{"formula": "Rh8Zn5B4", "sg": "Cmmm", "case": "(110) surface", "xc": "DFT-r2SCAN", "surface energy per unit area [J/m²]": 1.86}
{"formula": "Ca2GeO4", "sg": "Imma", "xc": "r2SCAN+rVV10", "formation energy per atom [eV per atom]": -2.77}
{"formula": "Bi6TiO8(PO4)2", "sg": "C2", "xc": "DFT-HSE06", "calculated minimum direct band gap [eV]": 4.06}
{"formula": "Ba2N (barium nitride)", "sg": "R-3m", "xc": "r2SCAN+rVV10", "interlayer sliding barrier [meV/Å^2]": 0.13, "energy barrier for interlayer sliding at the more resistant gap if two exist [meV/Å^2]": 0.13}
{"formula": "Sc6In3O2 (scandium indium oxide)", "sg": "I4/mmm", "xc": "r2SCAN+rVV10", "net spin moment [μB/atom]": 0.00}
{"formula": "Tl5Ag3(P2S6)2", "sg": "C2/c", "case": "palladium substitutional on silver (Pd_Ag)", "xc": "r2SCAN+rVV10, against HSE06's band edges", "deepest defect level measured from the nearest band edge [eV]": 1.17, "donor energy level below the bottom of the conduction band [eV]": 1.50, "dopant acceptor ionisation energy from the valence-band edge [eV]": 1.39}
{"formula": "OsIn32As7P24", "sg": "P2", "xc": "DFT-HSE06", "calculated energy gap [eV]": 1.34}
{"formula": "NiAs-type BaO", "sg": "P63/mmc", "experiment": "BaO (rock salt, Fm-3m): shear modulus = 36.7 GPa (280 K, adiabatic, Hill average of single-crystal constants, ultrasonic pulse)", "xc": "DFT-r2SCAN", "shear elastic modulus [GPa]": 30, "Young's modulus (Y) [GPa]": 79}
{"formula": "defect chalcopyrite MgGa2Se4", "xc": "DFT-r2SCAN", "atomic volume [Å^3/atom]": 25.6}
{"formula": "intermetallic Co2Sn3", "sg": "C2/c", "xc": "DFT-r2SCAN", "atomic volume [Å^3/atom]": 19.0}
{"formula": "Cu8Mg4Ge4Te15S", "sg": "Cm", "case": "(40-1) surface", "xc": "DFT-r2SCAN", "remark": "may be polar", "surface energy per unit area [J/m²]": 0.44}
{"formula": "ordered ZnSe0.25S0.75(110)", "sg": "P-43m", "xc": "r2SCAN+rVV10", "electron affinity at the semilocal level [eV]": 3.82, "semilocal IP [eV]": 6.22}